{"compound": "B on Si's site with added H near the interface of Si3N4 on Si(001)", "system": "9.3 Å into the Si from interface 1", "method": "HSE06", "remark": "one site in one model; not checked against measurements", "binding energy Eb (> 0 if bound) with respect to the H interstitial 8.5 Å deep in Si, for EF at the Si VBM [eV]": 0.92, "binding energy with respect to the hydrogen interstitial 8.5 Å deep in the silicon (positive when bound) for a Fermi level in the middle of the silicon band gap [eV]": 0.92, "BE vs. interstitial H at depth 8.5 Å in Si (EF at Si CB edge, positive = bound) [eV]": 0.38}